{"formula": "ordered Hf₀.₅Zr₀.₅O₂", "sg": "Pc", "case": "complex formed by Hf-site Mg and a vacant O site, O site, 2 Hf + 2 Zr neighbours at a mean 2.19 Å, net moment 1 μB at charge -1 and 0 μB at charge -2, metastable form at charge -1", "xc": "DD-r²SCAN", "(−/2−) charge transition level above the VBM [eV]": 4.76, "(−/2−) charge transition level below the CBM [eV]": 1.57}
{"formula": "m-ZrO₂", "case": "complex formed by O-site C and Zr-site La, charge-state-specific ground-state geometry", "xc": "DFT (r2SCAN)", "remark": "not checked against measurements", "acceptor ionization energy (0/−) [eV]": 2.53, "dε(0/-1)/dP, referenced to the VBM [meV/GPa]": -9, "pressure coefficient of the energy separation from the (0/-1) level up to the CBM [meV/GPa]": 10}
{"formula": "ZnO", "case": "Zn-site Pd, charge-state-specific ground-state geometry", "xc": "hybrid DFT (HSE06)", "remark": "not checked against measurements", "acceptor ionization energy (0/−) [eV]": 2.45, "dε(0/-1)/dP, referenced to the VBM [meV/GPa]": 4, "pressure coefficient of the energy separation from the (0/-1) level up to the CBM [meV/GPa]": 12}
{"formula": "CdTe", "case": "Pt in an interstitial position", "xc": "r²SCAN+rVV10 with HSE06 band edges", "remark": "a lower state may be missing; spin-orbit coupling matters here, and is left out; less sure for a partly filled d or f shell", "(+/0) charge transition level above the VBM [eV]": 0.45, "donor ionization energy (+/0) [eV]": 1.13}